DFT results

CoAl2 (#164)
functional: PBEsol
magnetic moment: 0.13 Bohr magnetons per atom

FeRu2Co3Ni6 (Cm)
functional: PBEsol
magnetic moment: 0.82 Bohr magnetons per atom

Sr2TiRuO6 (P4/mmm)
functional: r2SCAN
magnetic moment: 0.20 Bohr magnetons per atom

Co2Cu2Al(001) slab (#139), 7.3 Å thick film
functional: PBE
magnetic moment: 0.30 Bohr magnetons per atom